Calculated properties

ordered Mg0.25Hg0.75O (space group P-43m); PBEsol; theoretical bandgap: 0.0 eV
Bi2O2Te (space group I4/mmm), +1.6% biaxial strain in the (001) plane, other dimensions held; r²SCAN; strain energy per atom: 6.862 meV atom⁻¹; mean in-plane normal stress in the tension-positive convention: 3.242 GPa
NbMoNiAl (space group F-43m); HSE06; lowest zone-center optical phonon frequency (negative if imaginary): 193.5 1/cm
famatinite Cu3SbS4 (space group I-42m), (100) biaxial strain, ε = +2.4%; PET-MAD-S 1.6 (machine-learned potential); strain energy per atom: 5.191 meV atom⁻¹; mean in-plane normal stress in the tension-positive convention: 1.785 GPa
ordered Ca2MgTe2.5S0.5 (space group C2/m); HSE06; v_t (polycrystal): 2.548 km/s; Debye temperature derived from elastic moduli: 273.9 K
RbLiWO4 (space group I-4); vdW-DF3-opt2; electron band mass: 0.68 mₑ
Li3LaAs2 (space group P-3m1); HSE06; theoretical bandgap: 0.8 eV
Mg2TaN3 (space group C2/c); optB86b-vdW; theoretical min. direct gap: 2.381 eV